rhombohedral FeInLa2O6 (R-3) / SevenNet-l3i5 (machine-learned potential) (remark: not the ground state) / bulk modulus: 113 GPa